1. Pb₅Bi₃ in Amm2, No. 38, (120) face: r²SCAN+rVV10 surface energy 0.43 J m-2
2. Ca₃Pd₂ in R3̄, No. 148, (101̄1) face: PBEsol surface energy 0.71 J m-2
3. GdPd₃ in Pm3̄m, No. 221, (221) face: r2SCAN surface energy 1.59 J m-2
4. Ca5B3N6 in Im-3m, (100) surface: r2SCAN surface energy 0.60 J m-2
5. Bi₃AsS₃ in P2₁/m, No. 11, (103̄) face: r²SCAN+rVV10 surface energy 0.38 J m-2
6. Cr₅Si₃ in I4/mcm, No. 140, (112) face, spin-restricted: PBEsol surface energy 2.78 J m-2
7. monoclinic Cu2SiS3 in Cc, (021) surface: r²SCAN+rVV10 (remark: may be polar) surface energy 0.71 J m-2
8. wolframite-type GaTaO₄ in P2/c, No. 13, (011) face: r2SCAN surface energy 1.16 J m-2
9. InZr₄N₃ in P6₃/mmc, No. 194, (101̄1) face: r2SCAN surface energy 1.88 J m-2
10. Ta₃B₄ in Immm, No. 71, (121) face: r2SCAN surface energy 2.75 J m-2
11. YNiAl₂ in Cmcm, No. 63, (010) face, spin-restricted: PBEsol surface energy 1.48 J m-2
12. Ba2TiO4 in P21/c, (10-2) surface: r²SCAN+rVV10 surface energy 0.84 J m-2